{"formula": "Si", "case": "Nb interstitial defect, total spin moment of 1 μB in the 0 charge state and 0 μB in the -1 charge state", "xc": "r2SCAN meta-GGA", "remark": "such barriers missed their lab check, and real ones can be far lower", "classical capture barrier from the configuration-coordinate curves (electron capture at charge 0) [eV]": 0.02, "Marcus capture barrier (electron capture at charge 0) [eV]": 0.02, "Marcus capture barrier (hole capture at charge -1) [eV]": 1.36}
{"formula": "amorphous SiO2 with 4.1 OH per nm²", "case": "N atom (in C3H9HfNO; bonded to 2 C and Hf) of the adsorbed product of the step (O)2Hf(NEtMe)2* + H2O → (O)2Hf(NEtMe)(OH)* + HNEtMe (earlier: Hf(NEtMe)4 binds at O-H and loses NEtMe as HNEtMe, then the grafted group loses NEtMe as HNEtMe to another O-H), coverage 0.69 per nm²", "xc": "r²SCAN ΔSCF on r²SCAN+rVV10 geometries", "remark": "not checked against measurements; one small patch, and a learned potential made the glass; the surface is metastable, as it has a lower form; the product may have lower forms", "core-level N 1s binding-energy shift (relative to N bonded to 2 C and Hf in gaseous Hf(NEtMe)4) [eV]": 0.62, "initial-state part of the N 1s shift (relative to N bonded to 2 C and Hf in gaseous Hf(NEtMe)4) [eV]": 1.04, "final-state (screening) part of the N 1s shift (relative to N bonded to 2 C and Hf in gaseous Hf(NEtMe)4) [eV]": -0.42}
{"formula": "amorphous InGaZnO4", "case": "O atom (neighbours Ga at 1.90 Å (which has 4 O), Zn at 2.04 Å (5 O), Zn at 2.12 Å (5 O), In at 2.17 Å (6 O)), defect-free, quenched sample 5, 1 eV broadening, energy scale calibrated to ZnO's measured peak", "xc": "r²SCAN with half a core hole", "remark": "not checked against measurements; a learned potential made the glass", "peak cross-section of the O K-edge absorption (1st of 3 peaks) [Mb]": 1.31, "peak cross-section of the O K-edge absorption (2nd of 3 peaks) [Mb]": 1.01, "peak cross-section of the O K-edge absorption (3rd of 3 peaks) [Mb]": 0.86}
{"formula": "clean Ru(0001)", "case": "reaction [CH3O3S]* + Hf(NMe2)4 → NMe2* + [CH3O3S]Hf(NMe2)3* (Hf(NMe2)4 = tetrakis(dimethylamido)hafnium) at a full inhibitor layer of methanesulfonic acid (bound by MeSO3H → CH3SO3* + ½ H2; 5.7 per nm²), 1.57 nm² supercell", "xc": "optB88-vdW//r²SCAN+rVV10", "remark": "not checked against measurements; a surface atom is drawn up, over an unknown barrier; from a constrained structure, not a true saddle; includes a rearrangement of the surface", "transition-state energy (relative to the separated reactants) [eV]": 3.86, "activation barrier (from the adsorbed state) [eV]": 4.72}
{"formula": "non-crystalline HfO2 with 6.7 surface OH groups per square nanometer", "case": "full inhibitor layer of ethanol (bound by EtOH + OH* → C2H5O* + H2O), 1.19 nm² surface unit cell, packing density 5.9 molecules/nm²", "xc": "r²SCAN+rVV10", "remark": "one patch of a glass that a learned potential made", "mean length of the O-Hf bonds to the surface [Å]": 2.14, "mean Bader charge of a molecule's largest adsorbed fragment [e]": -0.69, "change in the cell's dipole moment from the uninhibited surface (positive if its positive end points outward) [e Å]": 0.28}
{"formula": "wurtzite Al0.83Sc0.17N doped with 2.08% Gd on the cation sites", "case": "fully relaxed, single Al39Sc8GdN48 SQS", "xc": "DFT-LDA", "remark": "not checked against measurements", "lattice constant a [Å]": 3.175, "lattice constant c [Å]": 4.981}